With r²SCAN+rVV10 on r²SCAN geometries, we obtain for the recoil ejection of H from the surface of pristine Si(100) in the p(2×2) buckled-dimer reconstruction after an uptake of 3.4 HBr nm⁻² (PKA: H with 1 H–Si bond to the surface, depth from topmost atom: 0.62 Å, direction: outward normal, cell: 1.18 nm², temperature: 0 K) (remark: the same calculation in r2SCAN missed its lab check on differences between elements' cohesive energies) an energy required to fully detach neutral H without re-optimisation of any atomic positions of 3.53 eV. With PBEsol on r²SCAN geometries, we obtain for the recoil ejection of Nb from the surface of (100) face of NbN with no adsorbed species (Nb knocked outward at 0° to the surface normal, starting 0.35 Å below the highest atom, 5 Nb-N bonds to the substrate, 0.78 nm² supercell at 0 K) (remark: not checked against measurements) an energy required to fully detach neutral Nb without re-optimisation of any atomic positions of 10.52 eV. Calculations on the recoil ejection of Mo from the surface of initially bare Mo(110), then modified (added S: 4.8 per nm²) (kick along the outward normal to the Mo atom, which has 10 Mo-Mo and 1 Mo-S bonds to the surface and lies 1.83 Å below the highest atom, 0.84 nm² cell at 0 K) with PBEsol on r²SCAN geometries (remark: the same calculation in r2SCAN missed its lab check on differences between elements' cohesive energies) yield an energy required to fully detach neutral Mo without re-optimisation of any atomic positions of 8.81 eV. With r²SCAN+rVV10 on r²SCAN geometries, we obtain for the recoil ejection of Cl from the surface of Cl-modified monolayer MoS2 (2.9 Cl/nm²) (Cl knocked outward at 0° to the surface normal, starting 4.29 Å below the highest atom, 2 Cl-Mo bonds to the substrate, 1.40 nm² supercell at 0 K) (remark: not checked against measurements) an energy required to fully detach neutral Cl without re-optimisation of any atomic positions of 3.73 eV. With RPBE on r²SCAN geometries, we obtain for the recoil ejection of HfF from the surface of fluorinated monoclinic HfO2(001), with 7.6 bridging F per nm², then modified (O replaced by 2 F: 5.7 per nm²) (kick along the outward normal to the group HfF as a whole, which has 2 Hf-O and 5 Hf-F bonds to the surface and whose Hf lies 1.61 Å below the highest atom, 1.06 nm² cell at 0 K) (remark: not checked against measurements) an unrelaxed binding energy of HfF (cost of removal as a neutral unit, all atoms fixed) of 18.40 eV. With DFT-r2SCAN, we obtain for the recoil ejection of F from the surface of initially bare W(110), then modified (added F: 14.2 per nm²) (kick along the outward normal to the F atom, which has 2 F-W bonds to the surface and is outermost, 0.85 nm² cell at 0 K) (remark: this method missed its lab check on differences between elements' cohesive energies) an energy required to fully detach neutral F without re-optimisation of any atomic positions of 5.31 eV. Calculations on the recoil ejection of F from the surface of initially bare cubic TaN(100), then modified (added F: 7.8 per nm²) (F knocked outward at 0° to the surface normal, no atom higher, 1 F-Ta bond to the substrate, 0.77 nm² supercell at 0 K) with DFT-r2SCAN (remark: not checked against measurements; r2SCAN probably overstates the slab's magnetism) yield an energy required to fully detach neutral F without re-optimisation of any atomic positions of 6.02 eV. Calculations on the recoil ejection of Br from the surface of hydroxylated α-Al2O3(0001), with 15.3 bridging OH per nm², then modified (OH replaced by Br: 0.7 per nm²) (kick along the outward normal to the Br atom, which has 1 Br-Al bond to the surface and is outermost, 1.37 nm² cell at 0 K) with HSE06 on r²SCAN geometries (remark: not checked against measurements) yield an energy required to fully detach neutral Br without re-optimisation of any atomic positions of 4.69 eV. Calculations on the recoil ejection of H from the surface of Ge(100)-(2×1) with SH- and H-capped dimer ends, the SH ends all on one side of the row (H knocked outward at 0° to the surface normal, no atom higher, 1 H-S bond to the substrate, 1.28 nm² supercell at 0 K) with DFT-r2SCAN (remark: this method missed its lab check on differences between elements' cohesive energies) yield an energy required to fully detach neutral H without re-optimisation of any atomic positions of 3.69 eV. With r²SCAN+rVV10 on r²SCAN geometries, we obtain for the recoil ejection of Ge from the surface of clean Si0.5Ge0.5(100)-p(2×2) surface with buckled dimers (Ge launched straight out along the surface normal, 3×Ge-Ge + 1×Ge-Si bonds, 1.50 Å under the highest atom, A = 1.22 nm², T = 0 K) (remark: not checked against measurements) an energy required to fully detach neutral Ge without re-optimisation of any atomic positions of 6.91 eV. Calculations on the recoil ejection of Mo from the surface of bare β-Mo2N(001) (Mo knocked outward at 0° to the surface normal, starting 0.43 Å below the highest atom, 2 Mo-N bonds to the substrate, 1.44 nm² supercell at 0 K) with PBEsol on r²SCAN geometries (remark: not checked against measurements) yield an energy required to fully detach neutral Mo without re-optimisation of any atomic positions of 9.34 eV. Calculations on the recoil ejection of B from the surface of self-supported h-BN sheet one atomic layer thick (boron at the very top of the slab, attached through 3 B–N bonds, recoiling perpendicularly outward, 0 K, 4.06 nm² cell) with DFT-r2SCAN (remark: not checked against measurements) yield an energy required to fully detach neutral B without re-optimisation of any atomic positions of 16.90 eV. With RPBE on r²SCAN geometries, we obtain for the recoil ejection of Ga(OH) from the surface of GaN(10-10), with one OH on each top Ga and one H on each top N (kick along the outward normal to the group Ga(OH) as a whole, which has 3 Ga-N bonds to the surface and whose Ga lies 2.15 Å below the highest atom, 0.99 nm² cell at 0 K) (remark: not checked against measurements) an unrelaxed binding energy of Ga(OH) (cost of removal as a neutral unit, all atoms fixed) of 5.83 eV. Calculations on the recoil ejection of Si(OH) from the surface of α-quartz SiO2(10-10) with 7.6 vicinal silanols per nm² (T = 0 K, supercell area 1.31 nm², outward normal recoil of the whole Si(OH) species, with its Si atom 1.35 Å deeper than the topmost atom and 3 Si–O bonds to the surface) with r²SCAN+rVV10 on r²SCAN geometries (remark: not checked against measurements) yield an unrelaxed binding energy of Si(OH) (cost of removal as a neutral unit, all atoms fixed) of 16.71 eV. With PBEsol on r²SCAN geometries, we obtain for the recoil ejection of Br from the surface of (0001) surface of ruthenium, initially bare, with 1.3 bromine atoms added per square nanometer (bromine at the very top of the slab, attached through 3 Br–Ru bonds, recoiling perpendicularly outward, 0 K, 0.76 nm² cell) (remark: the same calculation in r2SCAN missed its lab check on differences between elements' cohesive energies) an energy required to fully detach neutral Br without re-optimisation of any atomic positions of 4.04 eV. Calculations on the recoil ejection of ZnBr from the surface of rearranged form of amorphous InGaZnO4 with OH, then modified (OH replaced by Br: 6.9 per nm²) (kick along the outward normal to the group ZnBr as a whole with ligands that it shared with its neighbours, which has 2 Zn-O, 1 Zn-Br, 1 Br-In and 1 Br-Zn bonds to the surface and whose Zn lies 1.66 Å below the highest atom, 1.16 nm² cell at 0 K) with DFT-r2SCAN (remark: not checked against measurements; a learned potential made the glass) yield an unrelaxed binding energy of ZnBr (cost of removal as a neutral unit, all atoms fixed) of 6.37 eV. Calculations on the recoil ejection of NH3 from the surface of β-Si3N4(0001) with 6.0 NH2 and 6.0 NH per nm², then modified (added HF: 1.3 per nm²) (kick along the outward normal to the group NH3 as a whole, which has no covalent bonds to the surface and whose N lies 0.64 Å below the highest atom, 1.50 nm² cell at 0 K) with HSE06 on r²SCAN geometries (remark: not checked against measurements) yield an unrelaxed binding energy of NH3 (cost of removal as a neutral unit, all atoms fixed) of 0.35 eV. Calculations on the recoil ejection of Ti from the surface of TiN(100), initially bare, with N swapped for 2 O at 8.4 nm⁻² (Ti knocked outward at 0° to the surface normal, starting 0.61 Å below the highest atom, 4 Ti-O bonds to the substrate, 0.71 nm² supercell at 0 K) with DFT-r2SCAN (remark: not checked against measurements; the free atom's calculated spin isn't the real one's) yield an energy required to fully detach neutral Ti without re-optimisation of any atomic positions of 15.10 eV. Calculations on the recoil ejection of Cl from the surface of (111) surface of aluminum, initially bare, with 7.3 chlorine atoms added per square nanometer (Cl knocked outward at 0° to the surface normal, no atom higher, 1 Cl-Al bond to the substrate, 0.83 nm² supercell at 0 K) with DFT-r2SCAN (remark: this method missed its lab check on differences between elements' cohesive energies) yield an energy required to fully detach neutral Cl without re-optimisation of any atomic positions of 5.05 eV. With r²SCAN+rVV10 on r²SCAN geometries, we obtain for the recoil ejection of O from the surface of bare bixbyite In2O3(111) (velocity given to the outermost O atom at 25° from the outward normal, random unshadowed azimuth, O-In bonds to the surface: 3, 1.78 nm² cell, T = 0 K) (remark: not checked against measurements; not converged with the k-mesh) an energy required to fully detach neutral O without re-optimisation of any atomic positions of 6.03 eV. With RPBE on r²SCAN geometries, we obtain for the recoil ejection of F from the surface of fluorinated anatase TiO2(101), with 5.2 terminal F and 5.2 bridging F per nm² (F knocked outward at 0° to the surface normal, no atom higher, 1 F-Ti bond to the substrate, 1.16 nm² supercell at 0 K) (remark: not checked against measurements) an energy required to fully detach neutral F without re-optimisation of any atomic positions of 5.27 eV. With r²SCAN+rVV10 on r²SCAN geometries, we obtain for the recoil ejection of Cl from the surface of AlN(0001), with NH2 on three in four of the top Al atoms and NH3 on the rest, then modified (NH2 replaced by Cl: 1.0 per nm²) (kick along the outward normal to the Cl atom, which has 1 Cl-Al bond to the surface and lies 0.22 Å below the highest atom, 1.00 nm² cell at 0 K) (remark: not checked against measurements) an energy required to fully detach neutral Cl without re-optimisation of any atomic positions of 5.50 eV. Calculations on the recoil ejection of ZnCl from the surface of ZnO(10-10) (wurtzite), bare then modified, O ⟶ 2 Cl at 1.5 nm⁻² (outward-normal kick to the whole ZnCl group incl. shared ligands, 2 Zn-O, 1 Zn-Cl and 2 Cl-Zn bonds to the surface, Zn 2.85 Å below the highest atom, 1.34 nm² cell, 0 K) with PBEsol on r²SCAN geometries (remark: not checked against measurements) yield an unrelaxed binding energy of ZnCl (cost of removal as a neutral unit, all atoms fixed) of 6.84 eV. Calculations on the recoil ejection of F from the surface of initially bare diamond(100), with symmetric dimers (2×1), then modified (added F: 4.0 per nm²) (F knocked outward at 0° to the surface normal, no atom higher, 1 F-C bond to the substrate, 1.01 nm² supercell at 0 K) with RPBE on r²SCAN geometries (remark: the same calculation in r2SCAN missed its lab check on differences between elements' cohesive energies) yield an energy required to fully detach neutral F without re-optimisation of any atomic positions of 4.90 eV.